Relaxed structures from a DFT study of interstitial F near the interface of amorphous Al2O3 on amorphous InGaZn4O7

They can include metastable forms and reference structures, such as a clean host or a free molecule. Learned potentials proposed many of the starting structures, and made any amorphous part.

A periodic cell (Al52FGa11In11O155Zn44, charge -1), relaxed in r2SCAN:
274
Lattice="11 0 0 0 11 0 0 0 25.5228" pbc="T T T"
O 2.177 0.295 0.037
Al 3.618 1.326 0.053
Zn 3.581 4.366 0.06
Zn 0.556 1.309 0.213
O 5.531 3.899 0.193
O 8.571 7.751 0.202
Zn 2.33 6.903 0.282
Zn 5.089 8.617 0.334
Al 10.694 4.558 0.36
Ga 6.615 0.478 0.525
Zn 10.534 7.871 0.486
O 6.978 9.707 0.58
In 7.551 5.811 0.658
O 3.21 8.803 0.772
O 5.995 7.197 1.423
Zn 8.614 2.269 1.457
O 2.999 5.591 1.45
O 3.967 1.841 1.713
O 10.426 1.535 1.85
O 6.858 1.336 2.137
O 7.765 3.949 2.083
O 0.842 7.596 2.13
In 7.734 8.439 2.129
O 10.856 4.455 2.151
In 5.704 3.182 2.286
Zn 4.463 6.514 2.392
Zn 1.35 5.71 2.566
O 8.649 6.575 2.578
Zn 2.355 8.868 2.601
Zn 10.728 10.869 2.804
O 9.53 9.352 2.968
Ga 3.049 0.932 3.058
O 1.678 10.651 3.054
Zn 0.333 2.765 3.175
O 4.869 4.869 3.334
In 8.937 4.802 3.648
Zn 10.475 7.678 3.565
O 3.787 7.901 3.628
O 6.945 9.573 3.664
O 2.163 2.417 3.805
O 4.4 10.969 3.839
Zn 6.304 0.61 3.869
O 5.484 2.503 4.395
O 1.946 5.458 4.442
Zn 5.253 8.948 4.449
Ga 8.643 10.011 4.608
O 10.201 3.355 4.718
In 3.42 3.838 4.673
O 10.284 0.158 4.798
Zn 5.735 5.744 4.843
O 0.914 8.365 4.88
O 9.943 6.292 5.043
Zn 2.597 7.297 5.082
Zn 1.023 10.311 5.223
O 7.559 5.003 5.288
O 7.67 0.434 5.365
O 6.35 7.375 5.579
Zn 4.302 0.521 5.715
In 0.379 4.824 5.75
O 8.918 8.632 5.801
Zn 9.441 1.575 5.917
Ga 8.126 6.853 5.92
O 4.642 4.655 6.104
O 2.448 0.238 6.181
In 6.452 3.234 6.186
O 5.075 9.757 6.213
O 1.845 3.58 6.648
In 10.742 7.952 6.63
O 3.269 7.729 6.835
Zn 6.655 10.793 6.925
O 5.408 1.456 7.05
Zn 1.535 1.649 7.023
O 8.208 2.47 7.145
Zn 5.366 8.154 7.258
O 0.583 6.165 7.426
Zn 2.825 9.598 7.417
O 0.775 9.516 7.459
O 10.718 1.494 7.588
O 8.748 6.89 7.739
Zn 4.681 5.112 7.988
O 6.252 4.036 8.214
Zn 2.358 6.788 8.222
O 6.766 9.595 8.432
Zn 9.712 2.877 8.543
Ga 1.985 3.834 8.514
O 5.593 6.753 8.544
Zn 4.247 1.189 8.588
Zn 0.059 10.858 8.64
Zn 7.001 2.348 8.79
O 2.564 2.113 8.873
Zn 7.296 5.625 8.863
Zn 10.238 5.731 8.933
O 3.856 10.301 8.924
O 3.114 5.128 9.127
In 8.363 8.501 9.188
O 8.79 4.476 9.345
O 0.391 4.019 9.38
O 9.52 10.157 9.675
O 2.334 7.751 9.83
O 5.705 1.389 9.937
O 8.562 2.051 10.07
Zn 5.693 10.218 10.073
O 10.406 7.166 10.229
O 1.171 10.982 10.256
O 7.522 7.065 10.433
Zn 5.517 7.269 10.406
In 2.843 9.611 10.694
Ga 8.547 0.373 10.807
In 2.156 1.703 10.982
Ga 1.054 7.283 11.033
Ga 8.422 3.692 11.109
Zn 3.461 5.105 11.244
O 4.758 8.834 11.243
O 6.6 3.912 11.345
Zn 0.398 4.426 11.343
O 7.185 10.33 11.33
Ga 5.414 2.476 11.39
O 3.709 3.184 11.447
Zn 10.78 10.008 11.412
O 3.505 0.314 11.804
O 9.602 4.959 11.839
Zn 8.965 6.952 11.76
O 1.69 5.787 12.013
O 4.936 6.137 11.95
O 1.181 8.823 12.026
O 0.715 2.694 12.106
O 9.759 0.444 12.168
O 9.39 8.672 12.617
Zn 6.463 5.303 12.783
O 8.469 2.683 12.888
Zn 4.745 7.849 12.992
Zn 7.718 9.578 13.035
O 5.659 1.622 13.119
Ga 10.196 2.005 13.093
Al 4.131 0.54 13.411
O 7.994 6.241 13.615
Zn 10.986 8.608 13.686
Zn 9.652 5.269 13.805
O 3.002 7.544 13.841
Al 1.997 6.079 13.99
Ga 7.128 2.424 14.123
Zn 1.585 2.735 14.142
Zn 4.33 3.265 14.113
O 6.327 8.347 14.091
O 3.194 1.692 14.239
O 2.771 4.46 14.183
O 0.195 6.691 14.18
O 0.256 1.246 14.316
O 6.186 4.073 14.345
O 10.589 3.747 14.387
O 4.216 10.01 14.357
O 7.219 10.63 14.619
O 1.234 9.628 14.8
Al 2.848 8.918 14.925
Al 7.535 7.333 14.974
Al 5.768 9.814 15.304
Al 0.402 0.036 15.499
O 7.844 1.891 15.751
O 8.972 7.918 15.822
O 1.797 5.981 15.909
O 9.767 10.465 15.949
Al 8.148 0.178 15.986
O 4.37 5.739 16.044
Al 0.196 6.707 16.003
Al 10.824 3.79 16.113
Al 5.926 4.815 16.067
O 4.557 3.264 16.174
Al 2.986 4.508 16.153
O 6.816 6.401 16.243
O 1.563 3.301 16.266
O 5.395 0.23 16.571
O 10.126 5.43 16.557
O 3.107 8.375 16.562
O 6.201 8.875 16.722
O 1.024 0.662 16.914
O 7.466 4.171 16.896
O 0.287 8.152 17.02
Al 9.725 8.999 16.964
Al 4.868 1.814 17.147
O 9.891 2.896 17.234
Al 1.736 2.042 17.544
Al 7.989 2.557 17.503
Al 8.612 5.333 17.538
Al 3.58 6.583 17.456
O 7.776 10.944 17.696
Al 1.848 8.618 17.801
O 3.104 4.796 17.949
Al 6.536 7.52 17.87
O 3.36 1.426 18.04
Al 6.011 10.161 18.057
O 6.18 2.504 18.174
O 7.857 6.547 18.544
O 5.046 6.738 18.513
O 2.389 7.211 18.64
O 9.549 9.43 18.687
O 1.671 10.046 18.748
O 1.142 2.953 18.928
O 4.318 9.776 18.862
O 8.807 1.884 19.049
Al 10.234 3.047 19.093
O 9.184 4.533 19.105
Al 3.118 10.986 19.091
Al 8.923 0.117 19.221
O 6.512 8.828 19.19
F 5.849 0.479 19.373
Al 2.549 4.235 19.505
Al 5.756 3.159 19.74
O 3.97 3.151 20.116
O 6.445 4.773 20.073
O 1.143 5.301 20.079
Al 8.184 5.595 20.149
Al 5.19 6.037 20.135
Al 9.959 8.456 20.081
O 10.634 0.267 20.349
O 0.67 8.322 20.296
Al 5.002 8.827 20.316
Al 2.014 6.989 20.365
O 9.308 6.954 20.498
Al 1.049 10.089 20.475
O 2.455 0.238 20.738
O 3.577 5.594 20.656
O 7.921 10.88 20.673
O 10.545 3.034 20.942
O 3.282 8.33 20.996
Al 6.325 0.459 21.081
O 5.956 2.183 21.215
O 5.795 7.287 21.202
Al 0.582 4.369 21.429
O 5.281 10.11 21.564
Al 10.751 1.455 21.702
O 9.537 9.131 21.697
Al 4.268 2.655 21.843
O 2.196 3.771 22.067
O 8.365 5.514 22.051
O 1.831 6.591 22.174
Al 9.02 7.268 22.219
Al 8.538 10.502 22.279
O 0.924 10.059 22.427
Al 2.364 0.285 22.521
Al 3.283 5.341 22.53
O 3.943 1.162 22.745
O 9.3 1.169 22.655
Al 2.981 8.065 22.735
O 1.113 1.61 22.915
O 4.7 4.094 22.851
O 6.865 0.363 22.974
O 10.796 4.784 22.989
Al 5.951 7.264 23.041
O 7.642 7.906 23.054
O 4.199 6.827 23.211
O 10.418 7.445 23.333
Al 5.036 10.564 23.332
Al 8.967 4.568 23.364
Al 10.634 9.255 23.428
O 7.553 3.384 23.456
O 3.257 9.851 23.489
Al 7.918 1.678 23.608
Al 0.813 6.33 23.675
Al 1.658 3.241 23.779
O 8.985 9.935 23.943
Al 6.035 4.24 24.012
O 2.289 5.079 24.134
O 5.747 8.909 24.051
O 6.511 5.905 24.224
O 1.924 7.874 24.215
Al 7.708 8.871 24.567
O 3.021 2.718 24.784
Al 2.118 9.559 25.014
O 5.048 0.418 25.058
O 0.395 3.132 25.114
O 9.085 4.734 25.149
O 0.298 9.514 25.145
O 8.008 1.444 25.321
O 0.37 6.124 25.462

A periodic cell (Al52FGa11In11O155Zn44, charge -1), relaxed in r2SCAN:
274
Lattice="11 0 0 0 11 0 0 0 25.5228" pbc="T T T"
O 2.204 0.317 0.038
Al 3.643 1.35 0.067
Zn 3.584 4.389 0.059
Zn 0.574 1.313 0.23
O 5.527 3.864 0.176
O 8.604 7.778 0.177
Al 10.71 4.577 0.351
Zn 2.287 6.958 0.357
Zn 5.115 8.646 0.369
Ga 6.679 0.515 0.511
Zn 10.556 7.922 0.461
O 7.048 9.748 0.568
In 7.601 5.836 0.669
O 3.231 8.834 0.789
O 3.012 5.608 1.449
O 6.027 7.216 1.428
Zn 8.646 2.307 1.452
O 3.977 1.871 1.725
O 10.449 1.556 1.857
O 6.896 1.368 2.128
O 7.785 3.987 2.072
O 10.881 4.476 2.14
O 0.878 7.617 2.108
In 7.772 8.469 2.117
In 5.724 3.203 2.283
Zn 4.484 6.535 2.393
Zn 1.368 5.721 2.589
O 8.688 6.6 2.56
Zn 2.387 8.901 2.632
Zn 10.761 10.898 2.831
O 9.562 9.376 2.953
O 1.701 10.675 3.049
Ga 3.066 0.953 3.07
Zn 0.352 2.788 3.179
O 4.888 4.89 3.33
Zn 10.502 7.704 3.571
O 3.809 7.914 3.641
O 6.962 9.594 3.647
In 8.954 4.832 3.657
O 2.179 2.438 3.816
O 4.422 10.99 3.843
Zn 6.322 0.638 3.865
O 5.524 2.532 4.382
O 1.969 5.475 4.452
Zn 5.291 8.951 4.466
Ga 8.656 10.029 4.597
O 10.213 3.37 4.712
In 3.44 3.854 4.675
O 10.297 0.17 4.808
Zn 5.749 5.76 4.848
O 0.924 8.366 4.894
O 9.972 6.292 5.037
Zn 2.616 7.318 5.104
O 7.576 5.032 5.294
Zn 1.001 10.302 5.303
O 7.685 0.445 5.364
O 6.355 7.392 5.59
Zn 4.309 0.507 5.722
O 8.941 8.627 5.747
In 0.397 4.832 5.757
Zn 9.454 1.59 5.923
Ga 8.13 6.876 5.94
O 4.655 4.673 6.106
O 2.46 0.237 6.207
In 6.465 3.247 6.191
O 5.104 9.764 6.225
O 1.861 3.59 6.652
In 10.73 7.936 6.656
O 3.278 7.751 6.859
Zn 6.679 10.806 6.936
O 5.415 1.465 7.028
Zn 1.556 1.664 7.032
O 8.221 2.482 7.148
Zn 5.397 8.175 7.288
O 0.603 6.158 7.443
O 0.76 9.534 7.442
Zn 2.827 9.605 7.459
O 10.734 1.516 7.583
O 8.798 6.955 7.742
Zn 4.694 5.133 7.993
O 6.26 4.051 8.209
Zn 2.368 6.807 8.248
O 6.803 9.591 8.436
Ga 1.985 3.852 8.518
Zn 4.259 1.206 8.569
Zn 9.735 2.9 8.552
O 5.605 6.767 8.567
Zn 0.06 10.877 8.639
Zn 7.034 2.377 8.796
O 2.587 2.138 8.887
Zn 7.291 5.635 8.924
Zn 10.246 5.739 8.961
O 3.862 10.325 8.956
O 3.123 5.137 9.13
O 8.799 4.492 9.339
In 8.409 8.532 9.271
O 0.4 4.007 9.403
O 9.547 10.221 9.714
O 5.716 1.403 9.902
O 2.333 7.776 9.852
O 8.589 2.082 10.089
Zn 5.718 10.221 10.068
O 10.397 7.209 10.211
O 1.167 0.013 10.255
Zn 5.524 7.313 10.429
O 7.527 7.076 10.462
In 2.85 9.646 10.737
Ga 8.574 0.427 10.843
In 2.134 1.737 10.984
Ga 1.034 7.31 11.043
Ga 8.429 3.699 11.147
Zn 3.429 5.116 11.228
Ga 5.437 2.515 11.338
O 6.602 3.968 11.281
O 4.756 8.87 11.281
O 7.225 10.328 11.301
Zn 0.384 4.356 11.392
O 3.714 3.198 11.521
Zn 10.812 10.133 11.475
O 9.608 4.981 11.829
Zn 8.976 6.944 11.805
O 3.37 0.348 11.949
O 4.904 6.138 11.913
O 1.645 5.767 11.989
O 1.203 8.867 12.019
O 0.727 2.653 12.184
O 9.665 0.465 12.333
O 9.449 8.694 12.55
Zn 6.451 5.345 12.762
O 8.459 2.78 12.938
O 5.64 1.638 12.983
Zn 4.619 7.779 13.014
Zn 7.955 9.758 13.019
Al 4.263 0.447 13.436
Ga 10.168 2.053 13.36
O 7.998 6.235 13.623
Zn 0.028 8.637 13.645
Zn 9.549 5.127 13.818
Zn 4.392 3.279 13.942
O 2.857 7.415 13.879
Al 1.833 5.959 13.951
O 2.797 4.386 14.149
O 0.097 6.723 14.069
Ga 7.124 2.409 14.236
Zn 1.76 2.546 14.204
O 4.191 9.814 14.23
O 0.443 1.13 14.287
O 6.194 4.106 14.3
O 6.098 7.992 14.28
O 10.699 3.757 14.389
O 7.136 10.331 14.598
O 3.575 1.495 14.67
Al 2.788 8.831 14.91
O 1.188 9.583 14.895
Al 7.513 7.238 15.049
Al 5.705 9.471 15.29
O 8.719 1.816 15.434
O 6.326 1.494 15.631
Al 0.264 10.987 15.561
O 1.374 5.673 15.827
O 9.093 7.803 15.754
Al 7.875 0.294 15.875
Al 10.835 6.847 15.873
O 9.592 10.421 15.899
Al 0.204 4.191 16.045
O 4.367 5.753 16.016
Al 3.092 4.407 16.123
Al 5.898 4.647 16.055
O 1.744 3.163 16.161
O 4.59 3.327 16.191
Al 4.62 1.483 16.316
O 9.898 5.482 16.445
O 6.973 6.152 16.355
O 3.095 8.231 16.542
O 4.989 10.649 16.586
O 6.542 8.702 16.721
O 7.535 3.879 16.885
Al 9.645 9.011 16.921
Al 8.729 2.58 17.049
O 0.766 0.551 17.074
O 0.248 8.173 17.053
O 10.403 3.154 17.2
Al 1.63 1.964 17.458
Al 8.432 5.321 17.462
Al 3.605 6.521 17.468
O 3.325 1.436 17.699
O 7.604 10.993 17.66
Al 1.854 8.587 17.799
O 3.015 4.819 17.887
Al 6.479 7.4 17.906
Al 6.022 10.158 17.952
F 6.083 2.35 18.342
O 5.081 6.492 18.496
O 7.814 6.537 18.64
O 9.415 9.423 18.641
O 9.101 1.832 18.679
O 2.466 7.207 18.659
O 2.215 10.012 18.748
O 1.275 2.882 18.946
Al 10.392 3.125 19.046
O 9.207 4.518 19.047
Al 8.872 0.139 19.073
Al 3.358 0.334 19.084
O 5.978 8.775 19.105
O 5.096 0.093 19.304
Al 2.536 4.168 19.426
Al 5.714 3.126 19.762
Al 10.009 8.51 20.027
O 3.936 3.138 20.092
O 6.487 4.676 20.104
O 1.177 5.263 20.075
Al 8.288 5.568 20.143
O 0.74 8.413 20.109
Al 5.241 5.926 20.163
O 10.722 0.227 20.268
Al 2.048 6.955 20.349
Al 1.221 10.147 20.349
O 9.425 6.962 20.465
O 7.784 10.948 20.506
Al 5.043 8.659 20.604
O 2.521 0.386 20.714
O 3.606 5.603 20.682
Al 6.087 0.365 20.785
O 10.59 3.019 20.893
O 3.32 8.354 21.005
O 5.87 2.066 21.16
O 5.87 7.184 21.243
Al 0.626 4.335 21.436
Al 10.781 1.413 21.629
O 9.476 9.18 21.599
O 5.357 10.009 21.668
Al 4.205 2.646 21.849
O 8.414 5.535 22.02
O 2.241 3.734 22.08
O 1.846 6.635 22.154
Al 9.052 7.304 22.172
Al 8.436 10.538 22.179
O 0.996 10.031 22.34
Al 2.384 0.292 22.517
O 9.271 1.167 22.512
Al 3.312 5.344 22.537
O 3.961 1.15 22.776
O 4.733 4.084 22.827
Al 2.985 8.082 22.768
O 1.101 1.593 22.907
O 6.888 0.329 23.033
O 10.822 4.785 22.969
O 7.671 7.895 23.049
Al 5.995 7.226 23.12
O 4.222 6.841 23.204
Al 8.982 4.579 23.348
O 10.462 7.502 23.262
O 7.578 3.379 23.413
Al 10.653 9.315 23.366
Al 5.111 10.596 23.385
O 3.289 9.851 23.502
Al 7.946 1.663 23.572
Al 0.831 6.358 23.666
Al 1.662 3.237 23.789
O 9.007 9.964 23.856
Al 6.058 4.203 24.013
O 2.295 5.09 24.11
O 5.789 8.883 24.095
O 6.544 5.868 24.237
O 1.947 7.874 24.239
Al 7.749 8.911 24.544
O 3.035 2.732 24.782
Al 2.148 9.583 25.021
O 5.077 0.43 25.094
O 0.407 3.14 25.115
O 9.103 4.742 25.129
O 0.321 9.558 25.088
O 8.071 1.486 25.3
O 0.361 6.151 25.436

A periodic cell (Al52FGa11In11O155Zn44, charge -1), relaxed in r2SCAN:
274
Lattice="11 0 0 0 11 0 0 0 25.5228" pbc="T T T"
O 2.199 0.313 0.003
Al 3.644 1.339 0.072
Zn 3.583 4.391 0.071
Zn 0.57 1.318 0.222
O 5.546 3.913 0.191
O 8.566 7.709 0.219
Al 10.704 4.561 0.354
Zn 2.273 6.969 0.396
Zn 5.109 8.664 0.39
Ga 6.69 0.504 0.506
Zn 10.529 7.88 0.466
O 7.026 9.724 0.615
In 7.548 5.784 0.672
O 3.233 8.835 0.82
O 6.02 7.183 1.443
O 3 5.592 1.464
Zn 8.644 2.316 1.55
O 3.943 1.889 1.73
O 10.456 1.552 1.874
O 7.75 3.994 2.123
O 10.855 4.459 2.148
O 0.875 7.591 2.111
O 6.864 1.363 2.15
In 7.747 8.43 2.15
In 5.691 3.183 2.301
Zn 4.471 6.513 2.399
Zn 1.349 5.693 2.589
O 8.73 6.612 2.629
Zn 2.36 8.887 2.646
Zn 10.737 10.881 2.823
O 9.535 9.37 2.97
Ga 3.046 0.946 3.067
O 1.681 10.668 3.054
Zn 0.35 2.782 3.19
O 4.88 4.872 3.35
Zn 10.469 7.669 3.541
O 3.792 7.891 3.641
In 8.945 4.825 3.684
O 6.943 9.555 3.684
Zn 6.315 0.581 3.841
O 2.165 2.425 3.829
O 4.41 10.961 3.805
O 5.435 2.488 4.427
O 1.944 5.457 4.454
Zn 5.233 8.963 4.461
Ga 8.653 10.011 4.616
O 10.205 3.367 4.727
In 3.423 3.845 4.692
O 10.287 0.16 4.813
O 0.919 8.364 4.846
Zn 5.73 5.772 4.86
O 9.949 6.294 5.091
Zn 2.596 7.288 5.093
O 7.551 5.02 5.304
Zn 1.025 10.312 5.263
O 7.661 0.433 5.353
O 6.358 7.397 5.601
Zn 4.333 0.604 5.663
In 0.383 4.832 5.776
O 8.931 8.641 5.813
Zn 9.44 1.581 5.912
Ga 8.132 6.869 5.952
O 2.483 0.287 6.147
O 4.643 4.677 6.115
In 6.447 3.254 6.19
O 4.992 9.777 6.22
O 1.864 3.596 6.646
In 10.761 7.964 6.62
O 3.284 7.707 6.838
Zn 6.63 10.789 6.895
Zn 1.54 1.668 6.995
O 5.423 1.462 7.064
O 8.205 2.476 7.131
Zn 5.399 8.157 7.268
Zn 2.939 9.621 7.334
O 0.593 6.189 7.438
O 0.838 9.54 7.387
O 10.727 1.506 7.566
O 8.734 6.907 7.767
Zn 4.67 5.119 8.003
O 6.239 4.037 8.219
Zn 2.364 6.81 8.243
O 6.732 9.543 8.356
Zn 9.71 2.886 8.517
Ga 1.986 3.838 8.514
Zn 4.235 1.195 8.576
O 5.575 6.753 8.572
Zn 0.104 10.856 8.588
Zn 6.985 2.342 8.773
O 2.561 2.116 8.871
Zn 7.283 5.635 8.868
Zn 10.216 5.748 8.919
O 3.862 10.3 8.936
O 3.104 5.127 9.144
In 8.322 8.527 9.232
O 0.372 4.02 9.338
O 8.778 4.474 9.321
O 9.55 10.166 9.598
O 5.693 1.381 9.929
O 2.356 7.722 9.878
O 8.55 2.046 10.048
Zn 5.646 10.198 10.007
O 10.414 7.164 10.228
O 1.176 10.974 10.226
O 7.505 7.049 10.446
Zn 5.5 7.27 10.432
Ga 8.564 0.357 10.741
In 2.837 9.603 10.704
In 2.146 1.693 10.974
Ga 8.415 3.679 11.079
Ga 1.044 7.277 11.062
O 7.235 10.203 11.121
O 6.597 3.889 11.328
Zn 0.382 4.408 11.297
Zn 3.419 5.112 11.26
O 4.753 8.832 11.293
Ga 5.384 2.476 11.366
Zn 10.773 10.012 11.357
O 3.684 3.188 11.466
Zn 8.985 6.926 11.74
O 3.482 0.311 11.817
O 9.592 4.935 11.798
O 1.641 5.757 12.022
O 4.911 6.122 11.962
O 1.171 8.843 12.013
O 9.729 0.435 12.14
O 0.685 2.68 12.055
O 9.345 8.685 12.54
Zn 6.442 5.267 12.751
O 8.492 2.699 12.926
Zn 7.621 9.503 12.886
Zn 4.665 7.798 13.03
O 5.621 1.642 13.085
Ga 10.215 1.981 13.076
Al 4.114 0.506 13.427
O 7.988 6.172 13.556
Zn 10.926 8.707 13.645
Zn 9.627 5.183 13.761
O 2.928 7.449 13.892
Al 1.829 6.026 14.01
Ga 7.103 2.381 14.095
Zn 4.301 3.265 14.059
O 0.103 6.79 14.083
O 6.36 8.297 14.098
Zn 1.586 2.733 14.161
O 2.759 4.469 14.202
O 0.324 1.228 14.257
O 3.216 1.668 14.291
O 6.174 4.048 14.328
O 4.169 9.934 14.336
O 7.041 10.701 14.325
O 10.707 3.813 14.392
O 1.236 9.632 14.774
Al 7.593 7.258 14.9
Al 2.794 8.85 14.94
Al 5.741 9.725 15.249
Al 0.416 0.036 15.474
Al 8.129 0.042 15.632
O 7.883 1.782 15.739
O 9.087 7.87 15.66
O 9.774 10.463 15.689
O 1.349 5.739 15.877
Al 10.81 6.935 15.899
Al 5.848 4.792 16.036
O 4.275 5.761 16.042
Al 0.025 4.157 16.109
Al 2.96 4.463 16.15
O 1.613 3.219 16.236
O 4.578 3.296 16.173
O 6.804 6.397 16.201
O 5.458 0.227 16.489
O 9.895 5.565 16.496
O 2.874 8.245 16.573
O 5.559 8.707 16.709
O 7.39 4.139 16.882
Al 9.424 9.16 16.935
O 7.722 9.881 16.876
O 0.875 0.574 17.005
Al 4.865 1.792 17.089
O 0.079 8.273 17.093
O 10.006 3.144 17.168
Al 8.164 2.602 17.352
Al 1.637 1.997 17.497
Al 8.494 5.347 17.53
Al 3.496 6.582 17.482
Al 6.338 7.434 17.773
Al 1.675 8.605 17.845
O 3.299 1.482 17.917
O 2.991 4.813 17.93
Al 6.062 10.079 17.851
O 6.17 2.384 18.159
O 4.974 6.571 18.512
O 7.715 6.556 18.538
O 2.334 7.22 18.677
F 7.139 0.219 18.766
O 8.984 1.806 18.818
O 9.486 9.615 18.75
O 2.006 10.019 18.825
O 1.146 2.937 18.922
Al 10.277 3.126 19.033
O 9.116 4.546 19.107
O 6.226 8.758 19.105
Al 3.214 0.238 19.186
O 4.878 10.786 19.26
Al 9.097 0.207 19.517
Al 2.509 4.206 19.498
Al 5.747 3.119 19.661
O 3.96 3.131 20.098
O 6.436 4.701 20.093
O 1.099 5.292 20.095
Al 8.148 5.644 20.147
Al 5.179 5.952 20.144
Al 9.954 8.56 20.083
O 0.677 8.385 20.233
O 10.731 0.291 20.424
Al 1.99 6.963 20.374
O 9.239 7.063 20.446
Al 6.225 0.254 20.474
Al 5.119 8.714 20.529
Al 1.179 10.106 20.508
O 3.548 5.579 20.653
O 2.477 0.363 20.803
O 7.95 10.988 20.85
O 10.522 3.016 20.93
O 5.929 1.94 20.985
O 3.373 8.372 20.992
O 5.87 7.183 21.217
Al 0.543 4.356 21.447
O 5.522 10.041 21.63
O 9.556 9.196 21.734
Al 10.794 1.478 21.782
Al 4.377 2.546 21.789
O 8.405 5.55 22.022
O 2.151 3.783 22.058
O 1.858 6.648 22.168
Al 9.05 7.31 22.202
O 1.027 10.017 22.435
Al 8.466 10.513 22.442
Al 3.292 5.301 22.509
Al 2.433 0.285 22.594
O 4.039 1.127 22.778
O 9.366 1.163 22.759
O 4.746 4.022 22.781
Al 3.035 8.063 22.76
O 1.164 1.599 22.969
O 10.783 4.801 22.997
Al 5.999 7.221 23.093
O 7.669 7.924 23.056
O 4.241 6.783 23.17
O 6.952 0.298 23.312
O 10.466 7.454 23.301
O 7.562 3.377 23.422
Al 8.954 4.599 23.363
Al 10.678 9.261 23.424
Al 5.188 10.607 23.358
O 3.344 9.836 23.502
Al 7.978 1.693 23.693
Al 0.856 6.339 23.684
Al 1.701 3.246 23.788
Al 6.038 4.204 23.999
O 9.055 9.883 24.03
O 2.312 5.074 24.11
O 5.783 8.845 24.114
O 6.562 5.858 24.202
O 1.999 7.853 24.248
Al 7.721 8.862 24.605
O 3.081 2.732 24.773
Al 2.175 9.559 25.023
O 5.064 0.398 25.14
O 0.441 3.146 25.124
O 0.358 9.492 25.143
O 9.087 4.723 25.153
O 8.095 1.535 25.411
O 0.376 6.128 25.452
